DD-PBE0 on HSE06 geometries gives a magnesium substitutional on boron paired with a vacant nitrogen site in c-BN (charge -1, spin 1/2, about Cs symmetry, nucleus: B with 3 N at 1.52 to 1.61 Å, 2.75 Å from the atom with the most spin, mean of 2 alike) a ¹¹B Fermi contact term A$_{iso}$ of 47.4 MHz, a ¹¹B anisotropic hyperfine constant b (A∥ = a + 2b) of 5.86 MHz, a ¹¹B quadrupolar coupling constant C$_Q$ of -0.74 MHz and a N↑ − N↓ in the atom's Voronoi cell of 0.080 electrons.